Simulation summary

With HSE06 on r²SCAN geometries, we obtain for an In atom (neighbours O at 2.08, 2.09, 2.10, 2.20 and 2.32 Å; nearest metal In at 3.10 Å; 2.28 Å from the defect) at an O vacancy (charge +1; the missing O was bonded to 1 In, 2 Ga and 1 Zn; nearest metals Ga at 1.8 Å, Zn at 2.1 Å, In at 2.3 Å, Ga at 2.3 Å and Ga at 3.4 Å) in InGaZnO4 (amorphous) (remark: a learned potential made the glass; it may ionize in a larger cell; this form is never the stable one in HSE06) a s-like net spin within the atom's PAW radius of 0.017 electrons, an α minus β p-electron population in the atom's PAW sphere of 0.009 electrons and a d-projected spin population within the atomic PAW sphere of 0.006 electrons.
With HSE06 on r²SCAN geometries, we obtain for an O atom (neighbours Zn at 1.98 Å (which has 4 O), In at 2.11 Å (6 O), In at 2.11 Å (6 O), In at 2.54 Å (7 O); 2.55 Å from the defect) at interstitial H (charge 0; as H on metal; nearest metals Zn at 1.7 Å, Zn at 2.3 Å, Ga at 2.9 Å, Ga at 3.2 Å and Ga at 3.3 Å) in a-InGaZnO (In:Ga:Zn = 3:2:1) (remark: a learned potential made the glass; the structure isn't a minimum in HSE06; this form is never the stable one in HSE06) a s-like net spin within the atom's PAW radius of 0.006 electrons and an α minus β p-electron population in the atom's PAW sphere of 0.093 electrons.
With HSE06 on r²SCAN geometries, we obtain for an O atom (neighbours Ga at 1.91 Å (which has 3 O), In at 2.16 Å (6 O), In at 2.26 Å (5 O); 2.95 Å from the defect) at an O vacancy (charge +1; the missing O was bonded to 1 In, 2 Ga and 1 Zn; nearest metals Ga at 1.8 Å, In at 1.9 Å, Ga at 2.5 Å, Zn at 2.6 Å and Ga at 3.8 Å) in amorphous In-Ga-Zn oxide (In:Ga:Zn = 1:2:1) (remark: a learned potential made the glass; this form is never the stable one in HSE06) a s-like net spin within the atom's PAW radius of 0.006 electrons and an α minus β p-electron population in the atom's PAW sphere of 0.067 electrons.
Calculations on a Ga atom (neighbours O at 1.85, 1.93, 1.97 and 1.99 Å; H at 1.95 Å; nearest metal Zn at 2.90 Å; 1.95 Å from the defect) at interstitial H (charge 0; as H on metal; nearest metals Zn at 1.7 Å, Ga at 1.9 Å, Ga at 2.7 Å, Zn at 2.9 Å and Ga at 2.9 Å) in a-Ga-Zn-O (cation ratio Ga:Zn = 1:2) with LAK on r²SCAN geometries (remark: a learned potential made the glass; the structure isn't a minimum in HSE06; this form is never the stable one in HSE06) yield a s-like net spin within the atom's PAW radius of -0.006 electrons, an α minus β p-electron population in the atom's PAW sphere of -0.005 electrons and a d-projected spin population within the atomic PAW sphere of 0.011 electrons.